Computed values

the surface reaction Hacac(ads) → acac(ads) + H(ads) on Ru(0001) (Hacac: acetylacetone (enol), acac: acetylacetonate) was studied in RPBE//rev-vdW-DF2 (remark: not checked against measurements), where its energy change of the surface reaction, each species adsorbed on its own equals -0.48 eV.
the reaction MoOCl2* → MoCl2* + O* on Si-terminated tetragonal MoSi2(112) was studied in optB88-vdW//rev-vdW-DF2 (remark: this method puts whole depositions too far uphill), where its energy change of the surface reaction, each species adsorbed on its own equals -0.62 eV.
the surface reaction C2H4* → CH2CH* + H* on the Al-terminated γ-TiAl(110) surface was studied in rev-vdW-DF2 (remark: not checked against measurements), where its energy change of the surface reaction, each species adsorbed on its own equals -0.73 eV.
Within optB88-vdW//rev-vdW-DF2, the reaction NCHO* + O* → NCO* + OH* on Cu(111) (remark: not checked against measurements) is found to have an energy change of the surface reaction, each species adsorbed on its own of -1.00 eV.
Within optB88-vdW//r2SCAN+rVV10, the reaction O-H* + GeH4 → O-GeH3* + H2 on amorphous Si2N2O surface model with NH2, OH and NH groups at respective areal densities of 1.7, 3.4 and 3.4 nm⁻² (1.18 nm² cell) (remark: not checked against measurements; its edge-sharing tetrahedra may be unusually reactive; one patch of a glass that a learned potential made; the slab has a lower form) is found to have a ΔE_rxn (separated reactants → adsorbed products) of -0.34 eV, an overall energy change of reaction from isolated reactants to isolated products of -0.25 eV and a reaction energy for desorption of the gaseous product of 0.09 eV.
The reaction C10H23OSi* + H* → C10H24OSi at a full inhibitor layer of (dimethylamino)dimethyl(octyl)silane (bound by SiMe2(nOct)(NMe2) + H* → SiC10H23* + C2H7N; 2.7 per nm²) on amorphous Al2O3 with 7.2×10¹⁴ OH/cm² (1.11 nm² cell) was studied in HSE06-D3(BJ)//r2SCAN+rVV10 (remark: r2SCAN+rVV10 missed its lab check on layers' densities and losses; one patch of a glass that a learned potential made; the slab has a lower form), where its ΔE_rxn (adsorbed products) equals 0.27 eV, its reaction energy including product desorption equals 2.07 eV and its reaction energy for desorption of the gaseous product equals 1.80 eV.
Within RPBE//rev-vdW-DF2, the reaction SiH3F* → SiH2F* + H* on Ru/Si-terminated CsCl-type RuSi(110) (remark: not checked against measurements) is found to have an energy change of the surface reaction, each species adsorbed on its own of 0.06 eV.
The etch step ClF3(g) → Cl (on 3 W) + F (on 1 W) + 2 F (each on 2 W) (ClF3 breaking its Cl-F bond) on bare tungsten (110) facet (1.13 nm² cell) was studied in RPBE//r2SCAN+rVV10 (remark: not checked against measurements), where its energy of the product relative to the separated reactants equals -10.76 eV.
Within rev-vdW-DF2, the reaction Mo(CH3)* → Mo* + CH3* on Mo(321) (remark: this method puts whole depositions too far uphill) is found to have an energy change of the surface reaction, each species adsorbed on its own of -0.16 eV.
Within HSE06-D3(BJ)//r2SCAN+rVV10, the reaction Al(CH3)2* → AlCH3* + CH3* (decomposition of an adsorbed fragment; the group's CH3 moves to a surface Si atom that is three or more bonds from its site, and its Al atom bonds to a surface Si atom that is two bonds from its site) at the two atoms of one dimer (Si-Al(CH3)2 and Si-CH3) on otherwise clean Si(001)-2×1 (2.36 nm² cell) (remark: not checked against measurements; a state with two lone dangling bonds may have a lower, spin-polarized form; the surface rearranged as it relaxed) is found to have a reaction energy, E(products) − E(reactants) of -0.97 eV.
the CH3CH2OH* + F* → CH3CH2O* + HF* step on the (111) surface of Ir was studied in optB88-vdW//rev-vdW-DF2 (remark: not checked against measurements), where its energy change of the surface reaction, each species adsorbed on its own equals 0.22 eV.
the reaction SiH3CH3* → CH3* + SiH3* on Si-terminated Mo3Si(110) was studied in r2SCAN+rVV10//rev-vdW-DF2 (remark: not checked against measurements), where its energy change of the surface reaction, each species adsorbed on its own equals 0.16 eV.